First-principles data

We ran DFT-r2SCAN on As on Ga's site with added H near the interface of Al2O3 on cation-terminated In0.5Ga0.5As(001) (depth 9.3 Å in In0.5Ga0.5As from interface 2, between its lower cation-terminated (001) face and Al2O3) (remark: one site in one model; shallow levels aren't counted; the passivant doesn't stay bonded at the defect) and found that its charge state stable throughout the band gap of In0.5Ga0.5As is 1 e.